When YSc₂Zn₂ intermetallic (#127) is calculated with r²SCAN, the width of the hyperbolic region is 0.00 eV and the average interband dielectric loss factor ε″ over the 800–2500 nm band is 48.
We ran r²SCAN on Y3Ni2Al6 (Im-3m) and found that its ε″ (interband, 3 eV) is 16 and its ε″ (interband, 5 eV) is 6.9.
We ran r2SCAN+U on Li₂RaMnV₂O₈ (#147) and found that its minimum V–O interatomic distance is 1.70 Å, its minimum Li–O interatomic distance is 1.97 Å, its minimum Mn–O interatomic distance is 2.18 Å and its minimum Ra–O interatomic distance is 2.91 Å.
When sodium beryllium gallium chloride (NaBe₂GaCl₆) (#15) is calculated with r2SCAN with spin–orbit coupling, the r2SCAN band gap with spin-orbit coupling is 4.63 eV.